DFT results

hydroxylated beta-Ga$_2$O$_3$ (010) surface with 5.8 terminal and 5.8 bridging OH groups per square nanometre, reaction O-H* + ZnMe2 → O-ZnMe* + CH4 (first ligand exchange), A = 1.37 nm² per surface cell; r2SCAN+rVV10; length of the new Zn-O bond in the product: 1.95 Å